Simulation summary

compound	space group	functional	E_ST(h⁺) [eV]	separation between the STH level and the top of the valence band [eV]
rhombohedral potassium metaantimonate	R-3	r²SCAN+rVV10	1.12	2.77